{"formula": "TaAs", "sg": "P-62m", "xc": "PET-OMat-S (machine-learned potential)", "E_form [eV per atom]": 0.13}
{"formula": "F6 Li2 Pb1", "sg": "#162", "xc": "revTPSS", "E_form [eV per atom]": -2.42}
{"formula": "Al1 P1 Se3 Te1", "sg": "#1", "xc": "LDA", "remark": "doubtful: it includes the strain energy of another functional's geometry", "E_form [eV per atom]": -0.23}
{"formula": "HfTaC2", "sg": "P4/mmm", "xc": "LDA", "E_form [eV per atom]": -0.92}
{"formula": "Nb4 S3 Se5", "sg": "#156", "xc": "r2SCAN+D3(BJ)", "E_form [eV per atom]": -1.09}
{"formula": "Cs2CoF6", "sg": "Fm-3m", "xc": "PBEsol", "remark": "doubtful", "E_form [eV per atom]": -2.34}
{"formula": "Y2TeS", "sg": "P63/mmc", "xc": "PET-MAD-S 1.6 (machine-learned potential)", "E_form [eV per atom]": -1.96}
{"formula": "Al2 As3 Ga1", "sg": "#21", "xc": "LDA", "E_form [eV per atom]": -0.44}